HSE12s predicts that the (10-11) surface of rhombohedral Sc4S (scandium sulfide) (R-3m) (t_film = 11.7 Å) (remark: doubtful: it includes the strain energy of another functional's geometry) has an E_surf of 1.11 J m⁻².
SevenNet-0 (machine-learned potential) predicts that the (001) surface of SrN (C2/m) (19.9 Å film) has an E_surf of 0.32 J m⁻².
WC predicts that the (100) surface of tetragonal CoPd3 intermetallic (I4/mmm) (t_film = 7.6 Å) (remark: doubtful: it includes the strain energy of another functional's geometry) has an E_surf of 2.02 J m⁻².
LDA predicts that the (11-20) surface of rhombohedral MgS2 (magnesium sulfide) (R-3m) (t_film = 9.8 Å) (remark: doubtful: it includes the strain energy of another functional's geometry) has an E_surf of 0.80 J m⁻².
LDA predicts that the (110) surface of Zr2Co2Sn (Cmmm) (14.9 Å film) (remark: doubtful: it includes the strain energy of another functional's geometry) has an E_surf of 2.01 J m⁻².
SevenNet-0 (machine-learned potential) gives the (11-20) surface of CoNi2InSb (P-6m2) (6.2 Å film) an E_surf of 1.05 J m⁻².
PET-OMat-S (machine-learned potential) predicts that the (010) surface of monoclinic Ti2WCu4Al intermetallic (P21/m) (t_film = 5.0 Å) has an E_surf of 1.91 J m⁻².
GGA-PBEsol gives the (100) surface of V5Ge (Cmmm) (10.3 Å film) an E_surf of 2.58 J m⁻².
GGA-PBEsol predicts that the (100) surface of orthorhombic TiWSi (titanium tungsten silicide) (Pnma) (t_film = 10.0 Å) has an E_surf of 3.32 J m⁻².
LDA gives the (010) surface of CdZn3S4 (Cm) (7.7 Å film) (remark: doubtful: it includes the strain energy of another functional's geometry) an E_surf of 0.52 J m⁻².
HSE predicts that the tetragonal Cu1 Fe1 O3 S1 Sr2 (100) surface (P4/nmm) (t_film = 9.6 Å) (remark: doubtful: it includes the strain energy of another functional's geometry) has an E_surf of 0.87 J m⁻².
r²SCAN predicts that the (101) surface of Hf2Sn (I4/mcm) (12.9 Å film) has an E_surf of 1.59 J m⁻².
GGA-PBEsol gives the Ni3Sn-type UPt3 (0001) surface (t_film = 9.9 Å) an E_surf of 1.50 J m⁻².
HISS gives the Gd2S3-type scandium oxide (100) surface (Pnma) (t_film = 8.4 Å) (remark: doubtful: it includes the strain energy of another functional's geometry) an E_surf of 0.76 J m⁻².
LDA gives the (100) surface of monoclinic IrCu intermetallic (C2/m) (t_film = 4.3 Å) (remark: doubtful: it includes the strain energy of another functional's geometry) an E_surf of 2.67 J m⁻².
vdW-DF gives the (110) surface of tetragonal TiTa8 intermetallic (I4/mmm) (t_film = 13.9 Å) (remark: doubtful: it includes the strain energy of another functional's geometry) an E_surf of 2.36 J m⁻².
LDA gives the monoclinic C4 Mo1 Si3 (010) surface (Cm) (t_film = 4.6 Å) (remark: doubtful: it includes the strain energy of another functional's geometry) an E_surf of 2.48 J m⁻².
GGA-PBEsol gives the (100) surface of tetragonal BaAu2GaAl intermetallic (I-4m2) (t_film = 4.5 Å) an E_surf of 0.94 J m⁻².
r²SCAN predicts that the (110) surface of orthorhombic La2RhSn4 intermetallic (Amm2) (t_film = 4.8 Å) has an E_surf of 0.91 J m⁻².
HSE gives the (100) surface of La2PtGa (P21/m) (11.4 Å film) (remark: doubtful: it includes the strain energy of another functional's geometry) an E_surf of 0.88 J m⁻².
PET-OMat-S (machine-learned potential) predicts that the (001) surface of Hf4S (P2/c) (5.7 Å film) has an E_surf of 1.64 J m⁻².
WC predicts that the ThCr2Si2-type BaRu2As2 (101) surface (t_film = 11.8 Å) (remark: doubtful: it includes the strain energy of another functional's geometry) has an E_surf of 1.38 J m⁻².
HSE gives the (110) surface of Ca3CuN2O (P4/mmm) (9.8 Å film) (remark: doubtful: it includes the strain energy of another functional's geometry) an E_surf of 0.64 J m⁻².
HSE predicts that the tetragonal Ag2 Au1 Se4 Si1 (100) surface (I-42m) (t_film = 5.8 Å) (remark: doubtful: it includes the strain energy of another functional's geometry) has an E_surf of 0.26 J m⁻².
HSE gives the (001) surface of cubic Nb4SnSe8 (niobium tin selenide) (F-43m) (t_film = 10.5 Å) (remark: doubtful: it includes the strain energy of another functional's geometry) an E_surf of 0.10 J m⁻².
LDA gives the (110) surface of tetragonal Ti2NbRh3 intermetallic (P4/mmm) (t_film = 8.2 Å) (remark: doubtful: it includes the strain energy of another functional's geometry) an E_surf of 2.43 J m⁻².
GGA-PBEsol predicts that the (010) surface of orthorhombic TiRu6Si5 (titanium ruthenium silicide) (Cmmm) (t_film = 12.4 Å) has an E_surf of 1.86 J m⁻².
PET-OMAD-S (machine-learned potential) gives the L10 VPt (101) surface (t_film = 11.0 Å) an E_surf of 2.33 J m⁻².
r²SCAN predicts that the (110) surface of Au2Cu8Ge (C2/m) (9.6 Å film) has an E_surf of 1.38 J m⁻².
EAM (force field) predicts that the (100) surface of monoclinic Fe4Pt3Pd2 intermetallic (C2/m) (t_film = 8.0 Å) has an E_surf of 2.39 J m⁻².
r²SCAN predicts that the (10-11) surface of rhombohedral Rh2Co3 intermetallic (R-3m) (t_film = 6.7 Å) has an E_surf of 2.37 J m⁻².
HSE gives the (101) surface of tetragonal BaScAs (barium scandium arsenide) (P4/nmm) (t_film = 11.9 Å) (remark: doubtful: it includes the strain energy of another functional's geometry) an E_surf of 0.83 J m⁻².